Computed values

DFT-r2SCAN gives an In atom (neighbours O at 1.98, 2.06 and 2.09 Å; H at 1.90 Å; nearest metal Zn at 3.31 Å; 1.9 Å from the defect) at an O vacancy holding one H (charge 0; as H on metal; the missing O was bonded to 2 In, 1 Ga and 1 Zn; nearest metals Zn at 1.7 Å, Ga at 1.9 Å, In at 2.3 Å, In at 2.6 Å and In at 3.9 Å) in low-density amorphous structure of InGaZnO₄ at 5.24 grams per cubic centimetre (remark: a learned potential made the glass; this form is never the stable one in HSE06) a net s spin on the atom (in its PAW sphere) of 0.016 electrons, a net p spin on the atom (in its PAW sphere) of 0.028 electrons and a net d spin on the atom (in its PAW sphere) of 0.007 electrons.
HSE06 on r2SCAN geometries gives a Ga atom (neighbours O at 1.82, 1.87 and 1.91 Å; nearest metal Ga at 2.85 Å; 2.47 Å from the defect) with the most spin in its sphere at an O vacancy holding one H (charge 0; as H on metal; the missing O was bonded to 3 Ga; nearest metals Ga at 1.9 Å, Ga at 1.9 Å, Ga at 2.5 Å, Ga at 3.3 Å and Ga at 3.5 Å) in amorphous In-Ga oxide (In:Ga = 1:5) (remark: a learned potential made the glass; this form is never the stable one in HSE06) a net s spin on the atom (in its PAW sphere) of 0.124 electrons, a net p spin on the atom (in its PAW sphere) of 0.116 electrons and a net d spin on the atom (in its PAW sphere) of 0.016 electrons.
DFT-r2SCAN predicts that a Ga atom (neighbours O at 1.77, 1.81, 1.86 and 1.90 Å; nearest metal Ga at 2.82 Å; 5.41 Å from the defect) at an O vacancy holding one H (charge 0; as H on metal; the missing O was bonded to 3 Ga; nearest metals Ga at 1.5 Å, Ga at 2.0 Å, Ga at 3.0 Å, Ga at 3.2 Å and Ga at 3.3 Å) in a-Ga₂O₃ (remark: a learned potential made the glass; this form is never the stable one in HSE06) has a net s spin on the atom (in its PAW sphere) of 0.003 electrons, a net p spin on the atom (in its PAW sphere) of 0.002 electrons and a net d spin on the atom (in its PAW sphere) of 0.000 electrons.
DFT-r2SCAN predicts that a Ga atom (neighbours O at 1.86, 1.89 and 1.95 Å; nearest metal Ga at 3.07 Å; 1.87 Å from the defect) with the most spin in its sphere at an O vacancy (charge +1; the missing O was bonded to 3 Ga; nearest metals Ga at 1.9 Å, Ga at 2.1 Å, Ga at 2.9 Å, Ga at 3.0 Å and Zn at 3.5 Å) in amorphous Ga-Zn oxide (Ga:Zn = 5:1) (remark: a learned potential made the glass; this form is never the stable one in HSE06) has a net s spin on the atom (in its PAW sphere) of 0.135 electrons, a net p spin on the atom (in its PAW sphere) of 0.111 electrons and a net d spin on the atom (in its PAW sphere) of 0.004 electrons.
DFT-r2SCAN predicts that an In atom (neighbours O at 2.07, 2.10, 2.13, 2.22 and 2.23 Å; nearest metal Ga at 2.89 Å; 2.35 Å from the defect) at an O vacancy (charge +1; the missing O was bonded to 2 In and 1 Ga; nearest metals Ga at 1.7 Å, In at 2.3 Å, In at 2.4 Å, In at 3.1 Å and Ga at 3.5 Å) in amorphous In-Ga oxide (In:Ga = 3:1) (remark: a learned potential made the glass; this form is never the stable one in HSE06) has a net s spin on the atom (in its PAW sphere) of 0.004 electrons, a net p spin on the atom (in its PAW sphere) of 0.007 electrons and a net d spin on the atom (in its PAW sphere) of 0.006 electrons.
HSE06 on r2SCAN geometries gives an In atom (neighbours O at 2.06, 2.14, 2.16, 2.18, 2.29 and 2.42 Å; nearest metal Ga at 3.08 Å; 3.84 Å from the defect) at an O vacancy holding one H (charge 0; as H on metal; the missing O was bonded to 2 In, 1 Ga and 1 Zn; nearest metals In at 2.0 Å, Zn at 2.2 Å, Ga at 2.4 Å, In at 2.9 Å and Ga at 3.5 Å) in amorphous mixed oxide of indium, gallium and zinc in the atomic proportions 2:3:1 (remark: a learned potential made the glass; it may ionize in a larger cell; this form is never the stable one in HSE06) a net s spin on the atom (in its PAW sphere) of 0.002 electrons, a net p spin on the atom (in its PAW sphere) of 0.003 electrons and a net d spin on the atom (in its PAW sphere) of 0.001 electrons.
DFT-r2SCAN predicts that a Zn atom (neighbours O at 1.96, 2.06, 2.09 and 2.23 Å; nearest metal Zn at 2.72 Å; 5.21 Å from the defect) at an O vacancy holding one H (charge 0; as H on metal; the missing O was bonded to 2 Ga and 1 Zn; nearest metals Zn at 1.6 Å, Ga at 2.0 Å, Ga at 2.6 Å, Ga at 3.2 Å and Zn at 3.2 Å) in gallium zinc oxide (amorphous, 1 Ga per 2 Zn) (remark: a learned potential made the glass; it may ionize in a larger cell; this form is never the stable one in HSE06) has a net s spin on the atom (in its PAW sphere) of 0.031 electrons, a net p spin on the atom (in its PAW sphere) of 0.037 electrons and a net d spin on the atom (in its PAW sphere) of 0.020 electrons.
LAK on r2SCAN geometries gives an In atom (neighbours O at 2.08, 2.10, 2.18 and 2.35 Å; H at 1.78 Å; nearest metal Zn at 3.07 Å; 1.78 Å from the defect) at an O vacancy with one H 2.7 Å away (charge 0; as H on metal; the missing O was bonded to 2 In and 2 Zn; the metals nearest to the vacant site are In at 2.0 Å, Zn at 2.0 Å, In at 2.2 Å, Zn at 2.7 Å and Ga at 3.6 Å) in amorphous mixed oxide of indium, gallium and zinc in the atomic proportions 5:1:6 (remark: a learned potential made the glass; this form is never the stable one in HSE06) a net s spin on the atom (in its PAW sphere) of -0.005 electrons, a net p spin on the atom (in its PAW sphere) of 0.003 electrons and a net d spin on the atom (in its PAW sphere) of 0.008 electrons.
LAK on r2SCAN geometries gives an O atom (neighbours Ga at 1.91 Å (which has 3 O), Zn at 2.01 Å (4 O), Zn at 2.09 Å (4 O), Zn at 2.11 Å (4 O); 3.04 Å from the defect) at an O vacancy holding one H (charge 0; as H on metal; the missing O was bonded to 1 Ga and 2 Zn; nearest metals Ga at 1.6 Å, Zn at 1.9 Å, Zn at 1.9 Å, Zn at 2.9 Å and Ga at 3.2 Å) in amorphous Ga-Zn oxide (Ga:Zn = 1:5) (remark: a learned potential made the glass; it may ionize in a larger cell; this form is never the stable one in HSE06) a net s spin on the atom (in its PAW sphere) of 0.006 electrons and a net p spin on the atom (in its PAW sphere) of 0.059 electrons.
DFT-r2SCAN predicts that an O atom (neighbours In at 2.08 Å (which has 4 O), In at 2.11 Å (6 O), Zn at 2.11 Å (4 O), In at 2.25 Å (6 O); 2.93 Å from the defect) at an O vacancy with one H 4.0 Å away (charge 0; as H on metal; the missing O was bonded to 3 In and 1 Ga; the metals nearest to the vacant site are In at 1.8 Å, In at 1.9 Å, In at 2.5 Å, In at 3.3 Å and In at 3.4 Å) in amorphous mixed oxide of indium, gallium and zinc in the atomic proportions 4:1:1 (remark: a learned potential made the glass; it may ionize in a larger cell; this form is never the stable one in HSE06) has a net s spin on the atom (in its PAW sphere) of 0.007 electrons and a net p spin on the atom (in its PAW sphere) of 0.079 electrons.